Calculated properties

HfSnS$_{4}$ (space group Imma, #74), Sb atom occupying a Sn lattice site (Sb$_{\mathrm{Sn}}$), 1-in-4 replacement
functional: GGA-PBEsol
lattice constant a: 7.217 Å
lattice constant b: 7.305 Å
lattice constant c: 10.45 Å
mean distance from the doped site to its 6 nearest neighbours: 2.593 Å
change in volume per atom: 0.470 %

(110) ruthenium dioxide surface (space group I4$_{1}$/amd, #141), 5.4-Å-thick slab
functional: GGA-PBEsol
work function: 4.80 eV
measured: RuO2 (tetragonal, P42/mnm): work function = 5.2 eV

tantalum phosphide (space group P$\bar{6}$m2, #187)
functional: LDA (VWN)
density of states within about 0.2 eV of the Fermi level: 0.163 states/eV per atom

HfWO$_{5}$ (space group Pm, #6)
functional: rSCAN
mean electron effective mass: 0.74 electron masses

(001) W$_{2}$MoSi$_{6}$ surface (space group Fmmm, #69), 20.4-Å-thick slab
functional: rVV10
work function: 4.46 eV

In$_{2}$Ga$_{2}$AsSb$_{3}$ (space group Amm2, #38)
functional: GGA-PBE
remark: doubtful: it includes the strain energy of another functional's geometry
formation energy: -0.13 eV per atom

CsBe$_{2}$BO$_{3}$F$_{2}$ (space group R32, #155), Ge atom occupying a B lattice site (Ge$_{\mathrm{B}}$), 1-in-4 replacement
functional: GGA-PBE
remark: doubtful
largest spin moment on one atom: 0.099 μB

ZrGe$_{2}$Si$_{3}$O$_{12}$ (space group P1, #1)
functional: r²SCAN
mean distance from Zr to its 4 nearest neighbours: 1.959 Å

(110) niobium carbide surface (space group F$\bar{4}$3m, #216), 10.2-Å-thick slab
functional: WC
computed band gap: 0.00 eV
measured: bulk NbC (phase not stated): band gap = 0 eV (a metal, no gap)

TiSnSe$_{4}$ (space group Imma, #74)
functional: MACE-MPA-0 (machine-learned potential)
formation energy: -0.70 eV per atom

(0001) rhombohedral bismuth surface, 15.5-Å-thick slab
functional: GGA-PBEsol
mean distance to the nearest neighbour: 3.069 Å
distance between the film's outermost nuclei: 13.38 Å
shortest distance between two atoms: 3.069 Å

Sn$_{5}$GeSi$_{4}$ (space group Cm, #8), neutral Ge interstitial (Ge$_{\mathrm{i}}$), 30-atom simulation cell, with respect to the elemental phases
functional: r²SCAN
remark: doubtful: it includes the strain energy of another functional's geometry
formation energy: 3.16 eV

Li$_{3}$SrGaTe$_{4}$ (space group P$\bar{4}$3m, #215), Hg atom occupying a Ga lattice site (Hg$_{\mathrm{Ga}}$), 1-in-4 replacement
functional: GGA-PBEsol
largest spin moment on one atom: 0.047 μB

FeCoB$_{2}$ (space group Pmc2$_{1}$, #26)
functional: GGA-PBEsol
net magnetic moment: 0.26 μB per atom

(100) η2-AlCu surface (space group C2/m, #12), 13.7-Å-thick slab
functional: EAM (force field)
surface energy: 1.19 J/m²

(110) thortveitite-type indium germanate surface (space group C2/m, #12), 5.2-Å-thick slab
functional: vdW-DF2
electron affinity: 6.15 eV

Bi4P4TeS5 (space group P2/m)
functional: GGA-PBE
remark: doubtful: it includes the strain energy of another functional's geometry
energy of mixing from Bi2P2Te3 and Bi2P2S3 in the R-3m structure: 9.181 meV/atom

Sb$_{2}$OTe$_{2}$ (space group C2/m, #12), two-dimensional crystal, 1L
functional: HSEsol
electron affinity: 3.67 eV

hafnium germanate (space group Cmmm, #65), F atom occupying an O lattice site (F$_{\mathrm{O}}$) (next to 1 Ge and 2 Hf), (010) biaxial strain ε$_{∥}$ = -0.8% (ordered-cell indexing), 12.5% F
functional: GGA-PBEsol
computed widest gap near the Fermi level: 1.893 eV
computed gap between filled and empty levels: 0.000 eV

(010) HfTiSi$_{2}$ surface (space group P2$_{1}$/m, #11), 7.4-Å-thick slab
functional: r²SCAN
mean distance to the nearest neighbour: 2.489 Å
distance between the film's outermost nuclei: 5.737 Å
shortest distance between two atoms: 2.365 Å

Ta$_{2}$NbSi$_{6}$ (space group C222, #21)
functional: r2SCAN+rVV10
remark: doubtful: it includes the strain energy of another functional's geometry
formation energy: -0.50 eV per atom

(110) NaLiO$_{4}$ surface (space group P2/m, #10), 5.1-Å-thick slab
functional: PBE+D3(BJ)
remark: doubtful: it includes the strain energy of another functional's geometry
surface energy: 0.37 J/m²

CoNi2Cu (space group Pmm2), (110) surface, 8.0 Å film
functional: EAM (force field)
surface energy: 1.73 J/m²

ZrTi$_{2}$C$_{3}$ (space group P$\bar{3}$m1, #164), B atom occupying a C lattice site (B$_{\mathrm{C}}$) (next to 3 Ti and 3 Zr), 1-in-12 replacement
functional: DFT-LDA
density of states within about 0.4 eV of the Fermi level: 0.197 states/eV per atom